Calculated properties

| Crystal | Symmetry | Method | r2SCAN superconducting transition temperature from isotropic Eliashberg theory [K] |
|---|---|---|---|
| intermetallic TaPdPt2 | Pmmn | isotropic Eliashberg theory in r²SCAN | 0.0 |
| HfTeS | P-3m1 | isotropic Eliashberg theory in r²SCAN | 0.0 |